When defect chalcopyrite In₂ZnTe₄ is calculated with r2SCAN with spin-orbit coupling, the Δ_SO (r2SCAN+SOC) is 0.808 eV, the valence-band-edge spin splitting calculated with r²SCAN is 2 meV, the Rashba parameter at the VBM (r2SCAN) is 0.21 eV Å, the r2SCAN spin splitting at the conduction band minimum is 2 meV and the Rashba coupling strength α_R at the bottom of the conduction band in r2SCAN is 0.28 eV Å. When tetragonal GaInCdTe₄ (I4̄) is calculated with r2SCAN with spin-orbit coupling, the Δ_SO (r2SCAN+SOC) is 0.826 eV, the valence-band-edge spin splitting calculated with r²SCAN is 0.000 meV, the Rashba parameter at the VBM (r2SCAN) is 0.11 eV Å, the r2SCAN spin splitting at the conduction band minimum is 0.000 meV and the Rashba coupling strength α_R at the bottom of the conduction band in r2SCAN is 0.16 eV Å. We ran r2SCAN with spin-orbit coupling on cubic ThPbO₃ (Pm3̄m) and found that its Δ_SO (r2SCAN+SOC) is 1.683 eV, its valence-band-edge spin splitting calculated with r²SCAN is 0.000 meV, its Rashba parameter at the VBM (r2SCAN) is 0.00 eV Å, its r2SCAN spin splitting at the conduction band minimum is 0.000 meV and its Rashba coupling strength α_R at the bottom of the conduction band in r2SCAN is 0.00 eV Å. We ran r2SCAN with spin-orbit coupling on LiAlTe2 (I-42d) and found that its Δ_SO (r2SCAN+SOC) is 0.831 eV, its valence-band-edge spin splitting calculated with r²SCAN is 6 meV, its Rashba parameter at the VBM (r2SCAN) is 0.21 eV Å, its single-axis spin fraction at the valence band edge in r²SCAN is 50 % and its r2SCAN spin splitting at the conduction band minimum is 0.000 meV. We ran r2SCAN with spin-orbit coupling on half-Heusler SnPdTi and found that its Δ_SO (r2SCAN+SOC) is 0.097 eV, its valence-band-edge spin splitting calculated with r²SCAN is 0.000 meV, its r2SCAN spin splitting at the conduction band minimum is 6 meV, its Rashba coupling strength α_R at the bottom of the conduction band in r2SCAN is 0.19 eV Å and its fraction of the CBM spin texture along a single axis (r2SCAN) is 50 %. When YPtSb (F-43m) is calculated with r2SCAN with spin-orbit coupling, the Δ_SO (r2SCAN+SOC) is 0.730 eV, the valence-band-edge spin splitting calculated with r²SCAN is 1 meV, the r2SCAN spin splitting at the conduction band minimum is 0.000 meV, the Rashba coupling strength α_R at the bottom of the conduction band in r2SCAN is 0.00 eV Å and the valley splitting energy at the top of the valence band with the r2SCAN meta-GGA is 0.000 meV. We ran r2SCAN with spin-orbit coupling on LiGaSe2 (I-42d) and found that its Δ_SO (r2SCAN+SOC) is 0.393 eV, its valence-band-edge spin splitting calculated with r²SCAN is 5 meV, its Rashba parameter at the VBM (r2SCAN) is 0.16 eV Å, its single-axis spin fraction at the valence band edge in r²SCAN is 50 % and its r2SCAN spin splitting at the conduction band minimum is 0.000 meV. We ran r2SCAN with spin-orbit coupling on monoclinic HfSe₂S (P2₁/m) and found that its Δ_SO (r2SCAN+SOC) is 0.156 eV, its valence-band-edge spin splitting calculated with r²SCAN is 0.000 meV, its Rashba parameter at the VBM (r2SCAN) is 0.00 eV Å, its r2SCAN spin splitting at the conduction band minimum is 0.000 meV and its Rashba coupling strength α_R at the bottom of the conduction band in r2SCAN is 0.00 eV Å. When tetragonal InCuTe₂ (I4̄2d) is calculated with r2SCAN with spin-orbit coupling, the Δ_SO (r2SCAN+SOC) is 0.524 eV, the valence-band-edge spin splitting calculated with r²SCAN is 0.000 meV, the Rashba parameter at the VBM (r2SCAN) is 0.07 eV Å, the r2SCAN spin splitting at the conduction band minimum is 0.000 meV and the Rashba coupling strength α_R at the bottom of the conduction band in r2SCAN is 0.14 eV Å. When cubic PdScAs (F4̄3m) is calculated with r2SCAN with spin-orbit coupling, the Δ_SO (r2SCAN+SOC) is 0.196 eV, the valence-band-edge spin splitting calculated with r²SCAN is 0.000 meV, the r2SCAN spin splitting at the conduction band minimum is 1 meV, the Rashba coupling strength α_R at the bottom of the conduction band in r2SCAN is 0.08 eV Å and the fraction of the CBM spin texture along a single axis (r2SCAN) is 50 %. We ran r2SCAN with spin-orbit coupling on cubic NiRb₂Br₆ (Fm3̄m) and found that its Δ_SO (r2SCAN+SOC) is 0.282 eV, its valence-band-edge spin splitting calculated with r²SCAN is 0.000 meV, its Rashba parameter at the VBM (r2SCAN) is 0.00 eV Å, its r2SCAN spin splitting at the conduction band minimum is 0.000 meV and its Rashba coupling strength α_R at the bottom of the conduction band in r2SCAN is 0.00 eV Å. We ran r2SCAN with spin-orbit coupling on LiZnN (F-43m) and found that its Δ_SO (r2SCAN+SOC) is 0.022 eV, its valence-band-edge spin splitting calculated with r²SCAN is 0.000 meV, its Rashba parameter at the VBM (r2SCAN) is 0.00 eV Å, its r2SCAN spin splitting at the conduction band minimum is 0.000 meV and its Rashba coupling strength α_R at the bottom of the conduction band in r2SCAN is 0.00 eV Å.